Simulation summary

the Σ11 (77-1)/(-5-57)[1-10] asymmetric tilt grain boundary in diamond-cubic Si
functional: r²SCAN
remark: from thin grains and few k-points, so it can be tenths of an eV off; a lower structure may exist; may depend on the cell's size
calculated band gap: 0.85 eV